1. GaN, Mn replacing Ga next to a missing Ga atom, charge -3, spin 2, about Cs symmetry, nucleus: Ga with 4 N at 1.92 to 1.96 Å, 3.19 Å from the atom with the most spin, mean of 2 alike: HSE06 (remark: may be spin-contaminated; the isotropic part lacks core polarization) principal value of A(⁶⁹Ga) closest to zero 7.77 MHz, ⁶⁹Ga principal hyperfine coupling constant (second largest in magnitude) 8.84 MHz, largest-magnitude principal value of the ⁶⁹Ga hyperfine tensor 10.3 MHz